According to HSE06 ΔSCF on r²SCAN geometries, a silicon dopant on an aluminum site complexed with a zinc dopant on an aluminum site in AlN (charge 0, atom: N with 1 Si at 1.73 Å, 2 Al at 1.89 to 1.90 Å and 1 Zn at 2.08 Å, 1.7 Å from the defect) (remark: such values missed their lab check) has a ΔEB(N 1s) relative to the perfect crystal of 0.24 eV. According to HSE06 ΔSCF on r²SCAN+rVV10 geometries, an N atom (in C4H12HfN2; bonded to 2 C and Hf) of the adsorbed product of the step O-H* + O-Hf(NMe2)3* → (O)2Hf(NMe2)2* + HNMe2 (earlier: Hf(NMe2)4 binds at O-H and loses NMe2 as HNMe2) on amorphous InGaZnO4 surface at a coverage of 6.9 OH per nm² (coverage = 0.86/nm2) (remark: not checked against measurements; one small patch, and a learned potential made the glass; the surface is metastable, as it has a lower form; the product may have lower forms) has a N 1s binding energy shift relative to N bonded to 2 C and one Hf in gas-phase TDMAH of -0.66 eV.